Calculated properties

According to PBEsol ΔSCF on r2SCAN+rVV10 geometries, a Sn atom (in C7H19N2Sn; bonded to 2 N and C, and to 2 O of the surface) of the adsorbed product of the step O-H* + Sn(iPr)(NMe2)3 → O-Sn(iPr)(NMe2)2* + HNMe2 on hydroxylated (0001) surface of wurtzite ZnO with 5.6 bridging OH groups per nm² (surface coverage 0.92 nm⁻²) (remark: its lab check passed, but had no case like this; the slab has an unscreened polarization field; the slab's own field lowers the top's lines by roughly 0.2 eV against the substrate's; its calibration, in a metal, may not carry over; the product may have lower forms) has a BE(Sn 3d5/2) relative to E_vac of the surface prior to adsorption (single-line experimental calibration) of 489.29 eV.